First-principles data

At the HSE12s level, ZrN [No. 189] (on the lattice of ZrO) shows a theoretical band gap E_g of 0.00 eV. When unstrained ZrN (NaCl type, Fm-3m) is measured, the band gap is 0 eV (a metal, no gap). According to HSE06+D3(BJ), LuZnPTe [No. 166] has a theoretical band gap E_g of 0.49 eV.